SrVO2(SeO3)F [Pbca] was studied in r²SCAN + spin-orbit coupling, where its r2SCAN gap with the coupling equals 3.29 eV.
Within r²SCAN + spin-orbit coupling, Th(SO4)(TeO3) [P21/c, monoclinic] is found to have a r2SCAN gap with the coupling of 4.81 eV.
Within r²SCAN + spin-orbit coupling, KYP2O6 [C2/c, monoclinic] is found to have a r2SCAN gap with the coupling of 5.17 eV.
BiSF [P3m1, trigonal] was studied in r²SCAN + spin-orbit coupling, where its r2SCAN gap with the coupling equals 1.20 eV.